{"formula": "stannite-type Cu2ZnSnSe4", "xc": "hybrid DFT (HSE06)", "calculated gap between filled and empty levels [eV]": 0.672}
{"formula": "LiSc2TaO6", "sg": "R3", "case": "neutral Sc vacancy (site 2 of 2), 70-atom cell", "xc": "hybrid DFT (HSE06)", "mean outward shift of the defect site's first shell of neighbours [Å]": 0.173, "largest shift of a host atom [Å]": 0.919}
{"formula": "Na4Zn2FeCuF12", "sg": "Cm", "xc": "DFT (PBEsol)", "remark": "doubtful", "spin polarisation near the Fermi level [%]": -93.16}
{"formula": "TiHg2Cd", "sg": "P4/mmm", "case": "neutral Ti antisite on the Hg site (Ti_Hg), 32-atom supercell", "xc": "DFT (r2SCAN)", "density of states within about 0.4 eV of the Fermi level [states/eV per atom]": 0.587, "spin polarisation near the Fermi level [%]": -6.31, "net spin moment of the cell [μB]": 13.19, "largest spin moment on one atom [μB]": 1.357}
{"formula": "CaRuSn", "case": "thin (100)-oriented layer, ≈9-Å-thick layer with the outermost Ca substituted by Y, indices in the ordered crystal's lattice basis", "xc": "hybrid DFT (HSE06)", "density of states within about 0.2 eV of the Fermi level [states/eV per atom]": 0.565}
{"formula": "CuAsSe2", "sg": "Pna21", "case": "(100) surface, 3.8 Å film", "xc": "hybrid DFT (HSE06)", "calculated smallest direct gap [eV]": 1.560}
{"formula": "Nb2BAs", "sg": "P63/mmc", "case": "(11-20) surface, t_film = 8.4 Å", "xc": "DFT (r2SCAN)", "surface energy [J/m2]": 2.72}
{"formula": "ScAg2Zn", "sg": "P4mm", "case": "(110) surface, t_film = 11.7 Å", "xc": "N12", "remark": "doubtful: it includes the strain energy of another functional's geometry", "surface energy [J/m2]": 1.07}
{"formula": "FeRu3Ga2", "sg": "Amm2", "xc": "DFT (r2SCAN)", "magnetic moment [μB/atom]": 0.62}
{"formula": "Ti2TaMo2", "sg": "R-3m", "case": "(0001) surface, t_film = 13.9 Å", "xc": "r2SCAN+SOC", "work function [eV]": 3.61}
{"formula": "Co3Al4", "sg": "R3m", "case": "(11-20) surface, t_film = 5.4 Å", "xc": "hybrid DFT (HSE06)", "magnetic moment [μB/atom]": 0.74}
{"formula": "Ca3Ag2Al9", "sg": "C2/m", "case": "neutral vacant Ca site (Va_Ca) (12-fold site), supercell size: 28 atoms, reference: pure elements", "xc": "DFT (r2SCAN)", "formation energy [eV]": 2.72}